Calculated properties

compound  space group  system  method  remark  result  measured
Pd2Al (100)  I4/mmm  13.2 Å slab  r²SCAN  -  work function 4.31 eV  -
CoNi5  Amm2  substitutional palladium impurity at the nickel site (site 5 of 5), substitution level 1/30  r²SCAN  -  lattice constant a 4.049 Å; lattice constant b 2.458 Å; lattice constant c 12.88 Å; mean distance from the doped site to its 12 nearest neighbours 2.520 Å; change in volume per atom 1.358 %  -
Pd2AuCu3  P4/mmm  (110) surface, 8.6 Å film  PET-OMAD-S (machine-learned potential)  -  surface energy 1.44 J/m2  -
AlB2-type MnB2  P6/mmm  substitutional yttrium impurity at the manganese site, substitution level 1/8  PBEsol+DMFT  -  largest lasting moment of a d shell in the paramagnet 2.372 μB; largest instantaneous moment of a d shell 2.906 μB  -
CaAl2Se4 (100)  I422  7.4 Å slab  r²SCAN  -  electron affinity 3.00 eV  -
Co5Pt4Ni4  I4/m  -  PET-OMat-S (machine-learned potential)  -  bulk modulus 147 GPa  -
Sr3Ir2Ga4 (010)  C2/m  4.5 Å slab  HSE06  -  density of states within about 0.2 eV of the Fermi level 0.385 states/eV per atom  -
InAl2P2As  Imm2  -  PET-OMAD-S (machine-learned potential)  -  volume 22.8 Å³/atom  -
InGa2N2As (11-20)  P3m1  3.6 Å slab  HSE06  -  calculated band gap 2.77 eV  -
AgHgSI  P212121  -  HSE06  -  lattice constant a 7.218 Å; lattice constant b 7.845 Å; lattice constant c 8.832 Å; density 6.208 g/cm³; mean distance to the nearest neighbour 2.534 Å; shortest distance between two atoms 2.361 Å  AgHgSI (high-temperature orthorhombic): density 6.7 g/cm³ (X-ray density)
half-Heusler ZrPdGe  F-43m  (110) surface, 4.3 Å film  mTASK  -  ionization potential 3.46 eV  -
InGaSTe  P-3m1  -  rVV10  -  volume 29.3 Å³/atom  -
MnFe3Co3  Fmm2  Cr substituting for Mn, 14.3% Cr  PBEsol  doubtful  lattice constant a 2.768 Å; lattice constant b 3.968 Å; lattice constant c 27.70 Å; mean distance from the doped site to its 8 nearest neighbours 2.413 Å; change in volume per atom 0.265 %  -
Ni7Cu2 (11-20)  P-31m  4.3 Å slab  PBEsol  -  magnetic moment 0.50 μB/atom  -
Zr2O (110)  Pnnm  11.4 Å slab  MACE-MPA-0 (machine-learned potential)  doubtful  surface energy 1.82 J/m2  -
NbVS5  P2_1/m  -  r2SCAN+D3(BJ)  -  lattice constant a 8.737 Å; lattice constant b 3.313 Å; lattice constant c 9.769 Å  -